Simulation summary

## ordered Rb0.5K1.5TlI3 [C2, No. 5]
PBEsol results
remark: doubtful
electron effective mass: 0.40 m_e

## AlGa2B2P5 [Imm2, No. 44]
LDA results
remark: doubtful: the gap is so narrow that the bands may be inverted
electron effective mass: 0.32 m_e

## KZn2BO3Br2 [R32, No. 155]
PBEsol results
electron effective mass: 0.43 m_e

## ZnB2SiO6 [R-3, No. 148]
TASK results
electron effective mass: 0.71 m_e

## KHCl2 [I4/mcm, No. 140]
PBEsol results
electron effective mass: 0.42 m_e

## HfZrTiS6 [R3, No. 146]
optB88-vdW results
electron effective mass: 0.63 m_e

## AgIrS2 [R-3m, No. 166]
PBEsol results
electron effective mass: 0.31 m_e

## Y2S2Se [Immm, No. 71]
optB88-vdW results
electron effective mass: 0.45 m_e

## HfSn2Se6 [C2/m]
SCAN+rVV10 results
electron effective mass: 0.62 m_e

## Ba2AuAs [R3m, No. 160]
mTASK results
electron effective mass: 0.60 m_e

## ordered BeCd0.5Zn0.5Te2 [P3m1, No. 156]
r2SCAN results
electron effective mass: 0.38 m_e

## PbZnSSe [P3m1, No. 156]
PBEsol results
electron effective mass: 0.19 m_e

## Ti2Si3C5 [I-4m2, No. 119]
BEEF-vdW results
electron effective mass: 0.48 m_e

## ordered Na0.5Li1.5Se [P-4m2, No. 115]
PBEsol results
electron effective mass: 0.27 m_e

## CdMgZnSSe2 [Cc, No. 9]
TASK results
electron effective mass: 0.23 m_e

## BaSrCrTaO6 [F-43m, No. 216]
r2SCAN results
remark: not the ground state
electron effective mass: 0.59 m_e

## Ga3BP4 [Amm2]
r2SCAN results
electron effective mass: 0.36 m_e

## ordered In2CS0.5Se0.5 [I-4, No. 82]
mBJ results
electron effective mass: 0.12 m_e

## CsMgAs [P4/nmm]
BEEF-vdW results
electron effective mass: 0.15 m_e

## Ca3MgSe4 [Pm-3m, No. 221]
LDA results
electron effective mass: 0.17 m_e

## K3H2F [Immm, No. 71]
PBEsol results
electron effective mass: 0.68 m_e

## Cs6OTe2 [Fm-3m]
r²SCAN+D3(BJ)-ATM results
electron effective mass: 0.38 m_e

## gallium(III) arsenate (GaAsO4) [F-43m, No. 216]
TM results
electron effective mass: 0.33 m_e

## ordered RbMg0.5Cd0.5F3 [Fm-3m, No. 225]
optB88-vdW results
electron effective mass: 0.53 m_e